{"compound": "β1-Cu3Al", "space_group": "Fm-3m, cubic", "system": "+1% uniaxial strain along [111]", "method": "DFT (PBEsol)", "V/N [Å³/atom]": 12.2}
{"compound": "Ga2Al4P3As3", "space_group": "P3m1", "method": "MACE-MPA-0 (machine-learned potential)", "c44 [GPa]": 32.02, "polycrystalline Poisson's ratio ν (Hill average)": 0.306, "theoretical Vickers hardness (Hv, empirical model) [GPa]": 5.626, "longitudinal wave velocity of the polycrystalline aggregate [km s⁻¹]": 6.149, "shear sound speed (polycrystalline) [km s⁻¹]": 3.249, "Debye characteristic temperature from elastic data [K]": 385.0}